the gas-phase dissociative electron attachment e⁻ + YCl3 → YCl2⁻ + Cl; PBE0-D3(BJ)//ωB97X-D3(BJ) (remark: not checked against measurements); thermochemical reaction threshold ΔE(0 K) 3.88 eV
ZrO2:La,Gd (antipolar Pbca, La = 6.25% of cations, Gd = 6.25% of cations, compensating V_O = 3.12% of O sites), fully relaxed, single Zr28La2Gd2O62 SQS; DFT (r2SCAN) (remark: not checked against measurements); shortest cell edge in the pseudocubic setting 5.154 angstrom; intermediate pseudocubic lattice constant 5.171 angstrom; longest pseudocubic axis 5.281 angstrom
RuO4 on the bare (110) surface of rutile TiO2, adsorbed without dissociation, 0.87/nm²; rev-vdW-DF2//r2SCAN+rVV10 (remark: not checked against measurements; depends on the slab's thickness); ΔE_ads (negative means binding) -0.78 eV
gaseous Mg(iPr)Cl, name: chloro(isopropyl)magnesium; ωB97X-D3(BJ); zero-point vibrational energy 2.559 eV
InGaZnO4 (amorphous, quench rate = 3 K/ps), Ga atom (bonded to 4 O; 3.71 Å from the defect) at an O vacancy holding one H (charge -1; as H on metal; the missing O was bonded to 2 In, 1 Ga and 1 Zn; nearest metals In at 1.3 Å, In at 2.1 Å, Ga at 2.3 Å, Zn at 2.7 Å and Ga at 3.4 Å); DFT (r2SCAN) (remark: such values missed their lab check; a learned potential made the glass; metals trap two of the electrons, and in HSE06 such forms are almost never as stable as charge +1); ⁷¹Ga QCC (C_Q) 23.3 MHz; EFG asymmetry parameter η 0.03
rocksalt AlN co-doped with 4.17% Ca on the cation sublattice and 4.17% O on the anion sublattice, fully relaxed, single Al46Ca2N46O2 SQS; r2SCAN+rVV10; effective CN of N 5.9; mean N bond length 2.028 angstrom
interstitial H near the Al2O3/GaN(0001) interface, 3.7 Å into the amorphous Al2O3 from interface 1, the Ga face, (0001), of GaN against Al2O3, bonded to 1 O at charge +1, bonded to 1 Al at charge -1, Fermi level at the VBM of GaN, against H2 molecules; hybrid DFT (HSE06) (remark: one site in one model; its depth differs with its charge; not checked against measurements); ΔH_f (q = +1) -2.19 eV
RuAl (space group Pm-3m), in shear on (110) along [001], other stresses relaxed; RPBE (remark: not checked against measurements; in r2SCAN an instability sets in before the peak); engineering shear strain at peak shear stress 21 %
4H-SiC, Ag substituting for Si (AgSi), at the h site of Si, total magnetic moment 2 μ_B for q = +1 and 3 μ_B for q = 0; hybrid DFT (HSE06) (remark: such barriers missed their lab check, and real ones can be far lower); ΔE_b for hole capture, q = 0 (classical, from potential energy curves along the configuration coordinate) 0.01 eV; Marcus barrier for valence-band hole capture by the 0 charge state 0.01 eV
Cu (space group Fm-3m), pair of substitutional chlorine (replacing copper) and interstitial oxygen atoms, supercell of 108 sites, pair distance 3.53 Å, 1 shared host neighbour, O with 6 neighbouring Cu; PBEsol on rescaled r2SCAN geometries (remark: not checked against measurements); binding energy (positive for attraction) 0.019 eV
a free-standing (101) film of 8 cation layers cut from polar orthorhombic (Pca21) ZrO2, polar axis c, with 3 × (O replaced by NH) on each face per 37 Å² cell, faces named by its polarization as cut; LDA on r2SCAN+rVV10 geometries (remark: not checked against measurements); polymorph energy of the bulk from which the slab was cut, measured from the monoclinic (P21/c) bulk 40.1 meV per cation
bare W(110), reaction [I]* + Hf(NMe2)4 → NMe2* + [I]Hf(NMe2)3 (Hf(NMe2)4 = tetrakis(dimethylamido)hafnium) at a full inhibitor layer of iodoethane (bound by EtI → C2H4* + I* + ½ H2; 2.7 per nm²), less one molecule per cell,, 1.48 nm² cell, gas at 10 Pa; transition-state theory on rev-vdW-DF2//r2SCAN+rVV10 (remark: not checked against measurements; from a constrained structure, not a true saddle; the reference layer relaxed to a lower form; with estimated vibrations); common logarithm of the net per-site reaction rate in s⁻¹ at 150 °C, competition from other reactions ignored -6.8; common logarithm of the net per-site reaction rate in s⁻¹ at 250 °C, competition from other reactions ignored -6.8; common logarithm of the net per-site reaction rate in s⁻¹ at 350 °C, competition from other reactions ignored -6.8
gaseous InBr3(thf), name: tribromo(tetrahydrofuran)indium; ωB97M-V without VV10//ωB97X-D3(BJ); dipole moment 6.15 D
gaseous Fe(acac), name: (acetylacetonato)iron; binary-encounter-Bethe (BEB) theory on Hartree-Fock orbitals with an ωB97M-V threshold (remark: not checked against measurements; Hartree-Fock's electronic state may differ from DFT's; a ground state's spin is unsure); rate coefficient for ionization by electron impact (Maxwell–Boltzmann distribution, k_BT_e = 2 eV) 1.3e-15 m³/s; rate coefficient for ionization by electron impact (Maxwell–Boltzmann distribution, k_BT_e = 3 eV) 6e-15 m³/s; rate coefficient for ionization by electron impact (Maxwell–Boltzmann distribution, k_BT_e = 5 eV) 2.7e-14 m³/s; rate coefficient for ionization by electron impact (Maxwell–Boltzmann distribution, k_BT_e = 10 eV) 1.2e-13 m³/s
Si(100)-(2×1), with one Cl on each dimer atom, O atom (in C2H4O; bonded to C, and to Si of the surface) of reacted MeCHO (inserted into a surface Si-Si bond), coverage 0.85 per nm²; HSE06 ΔSCF on r2SCAN+rVV10 geometries (remark: not checked against measurements; other products may be lower); core-level O 1s binding-energy shift (relative to O bonded to C in gaseous MeCHO) -1.28 eV
HfO2 in the polar orthorhombic Pca2_1 structure with Ta replacing 12.5% of the cations and 3.12% of the cation sites left empty for charge compensation, zero external stress, single Hf27Ta4O64 SQS cell, concerted ferroelectric switching via tetragonal geometry; HSE06 on r2SCAN+rVV10 geometries (remark: not checked against measurements; the tetragonal structure is distorted); energy barrier for polarization reversal 65.2 meV per formula unit
In-Zn-O in the amorphous phase (In:Zn at. ratio 1:2), In atom (neighbours O at 2.13, 2.13, 2.17, 2.20, 2.25 and 2.35 Å; nearest metal Zn at 3.11 Å; 5.24 Å from the defect) at an O vacancy holding one H (charge 0; as H on metal; the missing O was bonded to 3 Zn; nearest metals Zn at 1.6 Å, Zn at 1.7 Å, Zn at 2.8 Å, Zn at 3.1 Å and In at 3.2 Å); DFT (r2SCAN) (remark: not checked against measurements; a learned potential made the glass; this method's Ga and In couplings were 30 to 70% too small in two measured radicals; the isotropic part lacks core polarization; this form is never the stable one in HSE06); isotropic hyperfine parameter a for In-115 27.4 MHz; ¹¹⁵In hyperfine interaction along the principal axis of weakest coupling 26.6 MHz; ¹¹⁵In A-tensor principal value (middle by absolute value) 26.7 MHz; largest-magnitude principal value of the ¹¹⁵In hyperfine tensor 28.8 MHz
freestanding (001)-oriented Hf0.5Zr0.5O2 thin film 6 cation layers thick, cut from the ferroelectric orthorhombic Pca2_1 phase, polar axis c, Hf and Zr in alternate planes, at -1.5% biaxial strain, with 1 × (OH⁻ added on the positive face and H⁺ added on the negative face) per 26 Å² cell; PBEsol on r2SCAN+rVV10 geometries (remark: not checked against measurements; sensitive to the arrangement of H); E_vac(P+ face) − E_vac(P− face) -0.42 eV
heavily Al-doped Si3Ge (P-4m2) with 6.25% substitution on the Ge sublattice (7.5×10²⁰ cm⁻³), neutral dopants arranged periodically in an ordered alloy, fixed undoped r2SCAN cell, without spin-orbit interaction; DFT (r2SCAN) (remark: the same calculation in HSE06 missed its lab check); computed host band gap change from the same number of free holes alone (jellium countercharge, no dopant atoms) 0.016 eV; m*_opt (undoped host + jellium, same hole concentration) 0.345 m0; unscreened ħω_p (undoped host, same hole concentration in jellium) 1.74 eV
an isolated pair of neutral Sr and Rh atoms, lowest electronic state found, classical scattering by the repulsive part of the potential, Rh striking Sr at rest, by laboratory energy; scalar-relativistic r2SCAN (remark: not checked against measurements); S_n(E = 217 eV) 489 eV Å²; S_n(E = 652 eV) 973 eV Å²; S_n(E = 2174 eV) 1860 eV Å²; S_n(E = 6523 eV) 2920 eV Å²
θ-Al2O3, O vacancy (VO), charge -1, spin 1/2, on the O site with 3 Al at a mean 1.79 Å, about Cs symmetry, nucleus: O with 4 Al at 1.79 to 2.07 Å, 2.07 Å from the atom with the most spin, mean of 2 alike; r2SCAN on HSE06 geometries (remark: in a test radical the isotropic part was over 25% off the all-electron value); isotropic hyperfine parameter a for ¹⁷O -47.3 MHz; ¹⁷O axial hyperfine parameter b with A∥ = a + 2b -3.36 MHz
LaRu4Sb12 (space group Im-3), r2SCAN structure; r2SCAN + Boltzmann transport with a constant mean free path (remark: this method missed its lab check); low-field Hall coefficient R_0 at T = 295 K 15.7 ×10⁻¹⁰ m³/C
Ta4N3 (space group I4/mmm), Mo on Ta's site, an ordered alloy, the lowest of the inequivalent sites, rich limits set by the pure elements or spontaneous vacancies, ignoring other compounds; DFT (r2SCAN) (remark: not checked against measurements); dissolution energy of Mo from bulk Mo (Ta-rich) 0.77 eV; dissolution energy of Mo from bulk Mo (N-rich) 0.49 eV
CH2CCHCCH2 on (010)-oriented NiSi with a mixed Ni/Si terminating layer (crystal axes chosen so that b < a < c); rev-vdW-DF2; Bader net charge Q_ads -2.07 e; work-function difference between the surface with and without the adsorbate, one adsorbate per 1.16 nm² -0.53 eV; highest-frequency harmonic mode of the adsorbate 3097 cm^-1
TiSi2 (space group Fddd), free-standing 0.21 nm thick (001) film, with a the shortest axis and c the longest, 1 atomic layer; RPBE on rescaled r2SCAN geometries (remark: this method missed its lab check on elements' work functions); work function 4.00 eV
(001)-oriented o-HfO2 (Pca2_1) between two shorted SrVO3(001) electrodes terminated by VO2 planes, 8 cation planes thick, cubic perovskite SrVO3 strained to fit the film, abrupt single-domain model, polarization counted from cubic fluorite, at the interface that the polarization points away from; r2SCAN+rVV10 (remark: not checked against measurements; the electrode is strained by up to 7.2%; an electrode reconstructed); areal density of Hf(film)–V(electrode) contacts 15.3 per nm²; closest Hf(film)···V(electrode) contact 3.04 angstrom; average contact length d_avg from hafnium in the film to vanadium in the electrode 3.60 angstrom
aqueous cleavage of the Ti-N bond of Ti(NH2)3-NHTi(NH2)3 (a cluster model of a nitrogen-rich nitride of Ti) by acid hydrolysis with H3O⁺, hydrolytic pathway, 1 M etchant, 3 added explicit waters; ωB97M-V/SMD//B3LYP-D4 (remark: this method missed its lab check; the metal has fewer neighbors than in many solids, so may react far more easily than its film; the metal may hold too few waters; ωB97M-V's barriers on metals are below measured ones; forms with a further bridge, which can be much lower, were left out); free energy of activation ΔG_act (25 °C, max. rise from reactants or any prior minimum) 50.3 kJ/mol; log10 of the per-bond transition state theory rate in s⁻¹ at 25 °C in 1 M etchant 4.0
a-Re2Al, from a melt-quench simulation; r2SCAN on PBEsol geometries (remark: not fully relaxed; a learned potential made the glass); Re share of the Fermi-level PDOS (approx.) 97 %; Al share of the Fermi-level PDOS (approx.) 3 %
Mo2C (space group Pbcn), H interstitial (H_i), most stable position, H coordination: 6 Mo + 2 C; DFT (r2SCAN) (remark: rough, from a coarse k-mesh); defect relaxation volume 1.7 Å^3
cleavage of the Ge-H bond in GeH(GeH3)(OH)-H (Ge cluster model) by aqueous HF2⁻, adduct-free direct pathway, 1 M etchant, 3 added explicit waters; ωB97M-V/SMD//B3LYP-D4 (remark: this method missed its lab check; ωB97M-V's barriers for Ge and SiGe are far above those from measured etch rates); gas-phase electronic contribution to ΔG‡ at 25 °C 9.5 kJ/mol; continuum solvation term of the activation Gibbs energy ΔG‡ at 25 °C 51.0 kJ/mol; ZPE part of the Gibbs barrier (25 °C) 3.1 kJ/mol; thermal enthalpy contribution to the Gibbs free energy of activation at 25 °C -0.1 kJ/mol; entropic contribution (−TΔS‡) to the Gibbs free energy of activation at 25 °C 54.0 kJ/mol
tetragonal P42/nmc Hf0.5Zr0.5O2 with Ca substituting 3.12% of the cation sites and charge-compensating vacancies on 1.56% of the O sites, in-plane lattice fixed to the polar phase's (111) plane at -3% biaxial strain, most stable orientation of this phase, one Zr16Hf15CaO63 special quasirandom structure; r2SCAN+rVV10 (remark: the tetragonal cell is distorted, and is tetragonal only on average); average Born effective charge of Ca 2.54 e; average Born effective charge of Hf 5.06 e; average Born effective charge of Zr 5.19 e; average Born effective charge of O -2.56 e
alpha′-Ag3In (space group Pm-3m), single-crystalline, specularity parameter p = 0, average over crystal orientations; PBEsol + a Boltzmann size-effect model (remark: not checked against measurements; its bulk resistivity comes from a calculation that missed its lab check); 295 K resistivity of a square nanowire, 5 nm × 5 nm cross-section 23.0 μΩ-cm; 295 K resistivity of a square nanowire, 10 nm × 10 nm cross-section 14.1 μΩ-cm; 295 K resistivity of a square nanowire, 20 nm × 20 nm cross-section 9.46 μΩ-cm; 295 K resistivity of a square nanowire, 50 nm × 50 nm cross-section 6.70 μΩ-cm